{"compound": "RhBa6N2Cl3", "space_group": "C2/m, monoclinic", "method": "r2SCAN+rVV10 shifted to the HSE06 gap", "refractive index n for 589 nm light polarised almost normal to the a–b plane": 3.05, "refractive index n along [010] at λ = 589 nm": 3.32, "refractive index for 589 nm light polarised at an angle of 7° to the a-axis": 3.36}
{"compound": "Al4TaZr", "space_group": "F-43m, cubic", "method": "DFT-r2SCAN", "volume per atom [A^3/atom]": 16.5}
{"compound": "Pt4PdV5", "space_group": "P4/mmm, tetragonal", "method": "DFT-r2SCAN", "stiffness coefficient c11 [GPa]": 449, "stiffness coefficient c12 [GPa]": 25.4, "stiffness coefficient c13 [GPa]": 141, "stiffness coefficient c33 [GPa]": 379, "stiffness coefficient c44 [GPa]": 151, "stiffness coefficient c66 [GPa]": 56.2}
{"compound": "Sn2ZnPdSr", "space_group": "P4/nmm, tetragonal", "method": "DFT-r2SCAN", "DOS(E_F) (with SOC) [per eV per atom]": 0.36}
{"compound": "ZrCuInGa", "space_group": "Pmmm", "method": "DFT-r2SCAN", "ΔH_f [eV per atom]": -0.36}
{"compound": "SnAlLa2", "space_group": "Amm2, orthorhombic", "method": "DFT-r2SCAN", "resistivity × MFP, worst axis [×10⁻¹⁶ Ω m²]": 67.9, "current spin polarization [%]": 69}
{"compound": "Mo4Nb3", "space_group": "I4/mmm, tetragonal", "method": "DFT-r2SCAN", "mean atoms-in-molecules (AIM) charge on Nb [e]": 0.59, "mean atoms-in-molecules (AIM) charge on Mo [e]": -0.44}
{"compound": "LaCu2Si", "space_group": "R-3m", "method": "DFT-r2SCAN", "unscreened Drude plasma frequency ħω_p [eV]": 4.94, "unscreened plasma energy (minimum over polarisation directions) [eV]": 3.47, "lowest bulk plasmon energy [eV]": 12.78, "localized surface plasmon resonance quality factor −ε_1/ε_2 at 633 nm": 0.03, "solar absorptance of an opaque sample [%]": 42, "luminous transmittance of a 10 nm thick film [%]": 31}